Computed values

a-HfO2/a-In2O3 interface with a nearby oxygen vacancy (2.6 Å into the amorphous In2O3 from interface 2, total charge +1, reaction: H in the O vacancy → the vacancy + H on a nearby anion) was studied in HSE06 hybrid DFT (remark: one path at one site in one model; may include a change elsewhere in the stack; not checked against measurements), where its barrier for the forward reaction equals 1.33 eV.
Within RPBE, an O vacancy near the interface of La-doped HfO2/SiO2 on Si(001) (0.2 Å into the amorphous HfO2 from interface 2, the first interface of SiO2 with HfO2, total charge 0, reaction: the O vacancy + H2 → 2 H on its cations) (remark: one path at one site in one model; the bonds that change differ from those named; not checked against measurements) is found to have a barrier for the forward reaction of 0.31 eV, a reverse barrier of 0.54 eV and an EFS − EIS of -0.23 eV.
a C dangling bond (backed by three Si) near the interface of SiO2 on the polar faces of 4H-SiC (0.8 Å into the 4H-SiC from interface 2, the C face, (000-1), of 4H-SiC against SiO2, total charge 0, reaction: C• + H2O → C-OH + H) was studied in HSE06 hybrid DFT (remark: one path at one site in one model; the released atom ends up bonded, not free; an end point may not be fully relaxed; the path dips below its start; not checked against measurements), where its barrier for the forward reaction equals 2.97 eV and its EFS − EIS equals 2.10 eV.
a 2Si+1Ga-backed N dangling-bond trap near Si3N4 on polar-face Al0.25Ga0.75N (1.4 Å into the amorphous Si3N4 from interface 1, the metal face, (0001), of Al0.25Ga0.75N against Si3N4, total charge 0, reaction: N• + H2 → N-H + H) was studied in HSE06 hybrid DFT (remark: one path at one site in one model; the dangling bond's spin starts on another atom; an end point may not be fully relaxed; not checked against measurements), where its barrier for the forward reaction equals 0.55 eV, its reverse barrier equals 0.54 eV and its EFS − EIS equals 0.02 eV.